Calculated properties

an O vacancy with Mg in place of Hf beside it near the interface of amorphous HfO2 on amorphous In2O3, 0.0 Å into the amorphous HfO2 from interface 1 / r2SCAN (remark: one site in one model; a metastable level in HSE06; involves a charge at which the stack's own anions bond to each other; the same calculation in HSE06 missed its lab check) / (+2/+1) charge transition level above the a-In₂O₃ VBM: 0.60 eV